Pca2_1 Hf0.5Zr0.5O2 (001) slab in vacuum (6 cation layers), polar axis c, Hf and Zr in alternate planes, 1×2 cell, with 2 × (OH⁻ added on the positive face and H⁺ added on the negative face), doped with 1 Ta for Hf and 1 N for O per 53 Å² cell, dopants in the outermost cation layer at the polarization's negative face | PBEsol on r2SCAN+rVV10 geometries (remark: the same calculation in r2SCAN+rVV10 missed its lab check) | segregation energy relative to the film centre, negative if favourable: -0.994 eV per Ta